Calculated properties

Q: What does HSE06 give for CaCoMnGe2 (space group I-4m2)?
A: The density of states within about 0.4 eV of the Fermi level is 0.274 states/eV per atom, the spin polarisation near the Fermi level is 19.01 % and the largest spin moment on one atom is 3.954 μB.